DFT results

N at the Ir/TiN coincidence phase boundary with (111) planes facing each other and Ti-terminated TiN, solute at its lowest-energy site, one per 1.02 nm², with TiN strained 0.8% and 0.8% to fit a 16:13 surface-cell match at 13.9° rotation by r2SCAN (remark: an idealized interface, with no sites tried inside the TiN) → nearest Ir neighbour distance from the N solute 2.02 angstrom, nearest Ti neighbour distance from the N solute 2.14 angstrom, Bader charge of the nitrogen solute -1.27 e, volume of the Voronoi polyhedron around the N solute 9.6 Å³